First-principles data

The (010) surface of K2N2F in C2/m (3.8 Å film) was studied in r2SCAN, where its surface energy γ equals 0.31 J m-2.